Crystal & System & Method & Bond length d_Si–F in the product for the bond formed in the reaction [angstrom] & Bond length d_N–H in the product for the bond formed in the reaction [angstrom] \\
\hline
β-Si3N4(0001) with 6.0 Si-H and 6.0 NH per nm² & etch step (*N)2(*NH)SiH + HF(g) + NH3(g) → (*N)2SiHF···*NH2 + NH3(g) (HF adding across the Si-N back bond (to *NH), with NH3 as the proton's relay), 1.50 nm² cell & r2SCAN+rVV10 & 1.68 & 1.02 \\